First-principles data

| compound | system | method | remark | result |
|---|---|---|---|---|
| an extra Ta atom in amorphous Ta75Si25 | relaxed from the largest voids, mean over sites | r²SCAN | this method missed its lab check; a learned potential made the glass; some hops don't start from their lowest state; other atoms move most in some hops; single hops understate the barrier to diffusion | barrier of the easiest single hop 1.82 eV; solution energy at the easiest hop's saddle (against bulk Ta) 3.33 eV |
| interstitial Zn in amorphous Ta<sub>4</sub>N<sub>5</sub> | seeded in the largest open-volume sites and relaxed, site-averaged | RPBE on r2SCAN geometries | the same calculation in r2SCAN missed its lab check; a learned potential made the glass; the glass settled further at some sites; single hops understate the barrier to diffusion | barrier of the easiest single hop 0.98 eV; solution energy at the easiest hop's saddle (against bulk Zn) 2.28 eV |
| interstitial P in amorphous Ti<sub>37</sub>Al<sub>27</sub>C<sub>36</sub> | seeded in the largest open-volume sites and relaxed, site-averaged | PBEsol on r2SCAN geometries | the same calculation in r2SCAN missed its lab check; a learned potential made the glass; single hops understate the barrier to diffusion | barrier of the easiest single hop 1.09 eV; solution energy at the easiest hop's saddle (against bulk P) 0.32 eV |
| interstitial Si in amorphous Ta<sub>36</sub>Si<sub>14</sub>N<sub>50</sub> | seeded in the largest open-volume sites and relaxed, site-averaged | r²SCAN | this method missed its lab check; a learned potential made the glass; some hops don't start from their lowest state; the glass settled further at some sites; single hops understate the barrier to diffusion | barrier of the easiest single hop 1.20 eV; solution energy at the easiest hop's saddle (against bulk Si) 1.91 eV |
| interstitial Sn in amorphous Ru<sub>37</sub>Ta<sub>37</sub>N<sub>26</sub> | seeded in the largest open-volume sites and relaxed, site-averaged | r²SCAN | this method missed its lab check; a learned potential made the glass; other atoms move most in some hops; single hops understate the barrier to diffusion | barrier of the easiest single hop 2.33 eV; solution energy at the easiest hop's saddle (against bulk Sn) 4.22 eV |
| interstitial Y in amorphous Ta<sub>36</sub>Si<sub>14</sub>N<sub>50</sub> | seeded in the largest open-volume sites and relaxed, site-averaged | r²SCAN | this method missed its lab check; a learned potential made the glass; the glass settled further at some sites; other atoms move most in some hops; single hops understate the barrier to diffusion | barrier of the easiest single hop 2.66 eV; solution energy at the easiest hop's saddle (against bulk Y) 0.58 eV |
| interstitial Ir in amorphous Ti<sub>42</sub>C<sub>17</sub>N<sub>41</sub> | seeded in the largest open-volume sites and relaxed, site-averaged | PBEsol on r2SCAN geometries | the same calculation in r2SCAN missed its lab check; a learned potential made the glass; single hops understate the barrier to diffusion | barrier of the easiest single hop 1.27 eV; solution energy at the easiest hop's saddle (against bulk Ir) 1.85 eV |
| interstitial In in amorphous Ta<sub>4</sub>N<sub>5</sub> | seeded in the largest open-volume sites and relaxed, site-averaged | r²SCAN | this method missed its lab check; a learned potential made the glass; other atoms move most in some hops; the glass settled further at some sites; single hops understate the barrier to diffusion | barrier of the easiest single hop 1.71 eV; solution energy at the easiest hop's saddle (against bulk In) 3.48 eV |
| interstitial Ru in amorphous Ta<sub>50</sub>C<sub>25</sub>N<sub>25</sub> | seeded in the largest open-volume sites and relaxed, site-averaged | RPBE on r2SCAN geometries | the same calculation in r2SCAN missed its lab check; a learned potential made the glass; the glass settled further at some sites; single hops understate the barrier to diffusion | barrier of the easiest single hop 1.85 eV; solution energy at the easiest hop's saddle (against bulk Ru) 2.29 eV |
| interstitial Zr in amorphous Ta<sub>4</sub>N<sub>5</sub> | seeded in the largest open-volume sites and relaxed, site-averaged | r²SCAN | this method missed its lab check; a learned potential made the glass; other atoms move most in some hops; the glass settled further at some sites; some hops end in hardly any well; single hops understate the barrier to diffusion | barrier of the easiest single hop 2.00 eV; solution energy at the easiest hop's saddle (against bulk Zr) 0.76 eV |
| interstitial Si in amorphous Ti<sub>42</sub>C<sub>17</sub>N<sub>41</sub> | seeded in the largest open-volume sites and relaxed, site-averaged | r²SCAN | this method missed its lab check; a learned potential made the glass; some hops don't start from their lowest state; single hops understate the barrier to diffusion | barrier of the easiest single hop 1.03 eV; solution energy at the easiest hop's saddle (against bulk Si) 1.43 eV |
| interstitial Ti in amorphous TiN | seeded in the largest open-volume sites and relaxed, site-averaged | PBEsol on r2SCAN geometries | the same calculation in r2SCAN missed its lab check; a learned potential made the glass; single hops understate the barrier to diffusion | barrier of the easiest single hop 1.75 eV; solution energy at the easiest hop's saddle (against bulk Ti) 0.45 eV |
| an extra Rh atom in amorphous Ni60Nb40 | relaxed from the largest voids, mean over sites | RPBE on r2SCAN geometries | the same calculation in r2SCAN missed its lab check; a learned potential made the glass; other atoms move most in some hops; single hops understate the barrier to diffusion | barrier of the easiest single hop 1.16 eV |
| interstitial Rh in amorphous Ti<sub>42</sub>Si<sub>8</sub>N<sub>50</sub> | seeded in the largest open-volume sites and relaxed, site-averaged | RPBE on r2SCAN geometries | the same calculation in r2SCAN missed its lab check; a learned potential made the glass; single hops understate the barrier to diffusion | barrier of the easiest single hop 0.87 eV; solution energy at the easiest hop's saddle (against bulk Rh) 1.35 eV |
| interstitial Rh in amorphous Ti<sub>35</sub>Al<sub>15</sub>N<sub>50</sub> | seeded in the largest open-volume sites and relaxed, site-averaged | r²SCAN | this method missed its lab check; a learned potential made the glass; single hops understate the barrier to diffusion | barrier of the easiest single hop 1.12 eV; solution energy at the easiest hop's saddle (against bulk Rh) 1.96 eV |
| interstitial Mo in amorphous TiB<sub>2</sub> | seeded in the largest open-volume sites and relaxed, site-averaged | PBEsol on r2SCAN geometries | the same calculation in r2SCAN missed its lab check; a learned potential made the glass; the glass settled further at some sites; single hops understate the barrier to diffusion | barrier of the easiest single hop 2.52 eV; solution energy at the easiest hop's saddle (against bulk Mo) 1.61 eV |
| interstitial Al in amorphous Zr<sub>41</sub>Si<sub>11</sub>N<sub>48</sub> | seeded in the largest open-volume sites and relaxed, site-averaged | PBEsol on r2SCAN geometries | the same calculation in r2SCAN missed its lab check; a learned potential made the glass; the glass settled further at some sites; single hops understate the barrier to diffusion | barrier of the easiest single hop 1.41 eV; solution energy at the easiest hop's saddle (against bulk Al) 1.05 eV |
| interstitial Na in amorphous Ta<sub>36</sub>Si<sub>14</sub>N<sub>50</sub> | seeded in the largest open-volume sites and relaxed, site-averaged | r²SCAN | this method missed its lab check; a learned potential made the glass; the glass settled further at some sites; other atoms move most in some hops; single hops understate the barrier to diffusion | barrier of the easiest single hop 2.40 eV; solution energy at the easiest hop's saddle (against bulk Na) 2.21 eV |
| interstitial Ru in amorphous Ni<sub>50</sub>Ta<sub>50</sub> | seeded in the largest open-volume sites and relaxed, site-averaged | RPBE on r2SCAN geometries | the same calculation in r2SCAN missed its lab check; a learned potential made the glass; single hops understate the barrier to diffusion | barrier of the easiest single hop 1.20 eV |
| interstitial Ag in amorphous Ti<sub>42</sub>C<sub>17</sub>N<sub>41</sub> | seeded in the largest open-volume sites and relaxed, site-averaged | PBEsol on r2SCAN geometries | the same calculation in r2SCAN missed its lab check; a learned potential made the glass; the glass settled further at some sites; single hops understate the barrier to diffusion | barrier of the easiest single hop 0.97 eV; solution energy at the easiest hop's saddle (against bulk Ag) 2.22 eV |
| interstitial Cu in amorphous Ni<sub>50</sub>Ta<sub>50</sub> | seeded in the largest open-volume sites and relaxed, site-averaged | r²SCAN | this method missed its lab check; a learned potential made the glass; other atoms move most in some hops; single hops understate the barrier to diffusion | barrier of the easiest single hop 1.60 eV |
| interstitial Ta in amorphous Ta<sub>4</sub>N<sub>5</sub> | seeded in the largest open-volume sites and relaxed, site-averaged | RPBE on r2SCAN geometries | the same calculation in r2SCAN missed its lab check; a learned potential made the glass; the glass settled further at some sites; single hops understate the barrier to diffusion | barrier of the easiest single hop 1.29 eV; solution energy at the easiest hop's saddle (against bulk Ta) 1.64 eV |
| interstitial K in amorphous Ta<sub>4</sub>N<sub>5</sub> | seeded in the largest open-volume sites and relaxed, site-averaged | PBEsol on r2SCAN geometries | the same calculation in r2SCAN missed its lab check; a learned potential made the glass; single hops understate the barrier to diffusion | barrier of the easiest single hop 3.64 eV; solution energy at the easiest hop's saddle (against bulk K) 4.20 eV |
| interstitial Au in amorphous TaN | seeded in the largest open-volume sites and relaxed, site-averaged | PBEsol on r2SCAN geometries | the same calculation in r2SCAN missed its lab check; a learned potential made the glass; a lower path may be missing; single hops understate the barrier to diffusion | barrier of the easiest single hop 3.14 eV; solution energy at the easiest hop's saddle (against bulk Au) 3.59 eV |